First-principles data

NbMoGe4 [C2/m, monoclinic] | SevenNet-0 (machine-learned potential) | formation energy -0.2 eV per atom
Hf3NbN4 [Pmmm, orthorhombic] | r²SCAN | formation energy -1.7 eV per atom